{"compound": "4H-SiC", "space_group": "P6₃mc", "system": "Mg_Si–Sc_Si, lowest-energy configuration for each charge state", "method": "DD-r2SCAN", "remark": "the spin is unsure; not checked against measurements", "P_min (q = -1, E_F at VBM), lowest principal value of the elastic dipole tensor P_ij (P > 0 for expansion) [eV]": 19.8, "intermediate principal value of the elastic dipole tensor (positive = expansive) for charge state -1, Fermi level at the VBM [eV]": 24.1, "elastic dipole tensor, max. principal value (q = -1, E_F at VBM, > 0 for expansion) [eV]": 29.8}
{"compound": "wurtzite AlN", "system": "C_N–C_N, lowest-energy configuration for each charge state", "method": "DD-r2SCAN", "remark": "not checked against measurements", "lowest principal value of the force dipole tensor at defect charge q = 0 (positive when it dilates the crystal) [eV]": -8.2, "middle principal value of the elastic dipole tensor P_ij at q = 0 (positive = expands the crystal) [eV]": 13.7, "largest principal value of the elastic dipole tensor in charge state 0 (positive for lattice expansion) [eV]": 18.9}
{"compound": "sapphire (Al₂O₃)", "system": "Zn_Al–V_Al, lowest-energy configuration for each charge state", "method": "DD-r2SCAN", "remark": "the spin is unsure; the supercell may bias an open shell's anisotropy; not checked against measurements", "P_min (q = -1, E_F at VBM), lowest principal value of the elastic dipole tensor P_ij (P > 0 for expansion) [eV]": 9.3, "intermediate principal value of the elastic dipole tensor (positive = expansive) for charge state -1, Fermi level at the VBM [eV]": 18.3, "elastic dipole tensor, max. principal value (q = -1, E_F at VBM, > 0 for expansion) [eV]": 19.4}
{"compound": "B4 ZnO", "system": "Sn_Zn–V_Zn, lowest-energy configuration for each charge state", "method": "DD-r2SCAN", "remark": "not checked against measurements", "P_min (q = +2, E_F at VBM), lowest principal value of the elastic dipole tensor P_ij (P > 0 for expansion) [eV]": 0.4, "intermediate principal value of the elastic dipole tensor (positive = expansive) for charge state +2, Fermi level at the VBM [eV]": 14.3, "elastic dipole tensor, max. principal value (q = +2, E_F at VBM, > 0 for expansion) [eV]": 14.4}